| formula | case | theory | remark | result |
|---|---|---|---|---|
| gas-phase reaction Te(iPr)2 + HF → Te(iPr)F + C3H8 | - | CCSD(T)//PBE0-D3(BJ) | not checked against measurements | ΔH(298 K) of reaction 23.1 kJ/mol |
| the gas-phase oxidative addition Cu(hfac) + SiH4 → CuH(SiH3)(hfac) | hfac: hexafluoroacetylacetonate | PW6B95-D3(BJ)//ωB97X-D3(BJ) | the same calculation in ωB97M-V missed its lab check on transition metals' reaction enthalpies; a species has a lower, rearranged form; a species is a high-lying triplet, not what would really form | molar reaction enthalpy ΔrH at T = 298 K 201.9 kJ/mol |
| oxidative addition step Ir(acac)(CO)₂ (g) + CH₄ (g) → IrH(acac)(CH₃)(CO)₂ (g) | acac: acetylacetonate | PBE0-D3(BJ)//ωB97X-D3(BJ) | the same calculation in ωB97M-V missed its lab check on transition metals' reaction enthalpies; a species has a lower, rearranged form | molar reaction enthalpy ΔrH at T = 298 K 59.0 kJ/mol |
| CuCl + N₂O → CuOCl + N₂ (O transfer, gas phase) | - | PBE0-D3(BJ)//ωB97X-D3(BJ) | the same calculation in ωB97M-V missed its lab check on transition metals' reaction enthalpies | molar reaction enthalpy ΔrH at T = 298 K -8.6 kJ/mol |